Computed values

| compound | space group | theory | gap slope with pressure [meV/GPa] | calculated gap slope with log volume [eV] | calculated least direct gap slope with log volume [eV] | hydrostatic bulk modulus [GPa] |
|---|---|---|---|---|---|---|
| Na₄InSbO₆ | C2, no. 5 | r2SCAN | 59.3 | -5.20 | -5.28 | 87.6 |